| compound | space group | case | method | calculated direct band gap [eV] |
|---|---|---|---|---|
| WMoSe$_{2}$Te$_{2}$ | P3m1 | ε$_{biax}$ = -0.5% in the (0001) plane | optB88-vdW | 1.052 |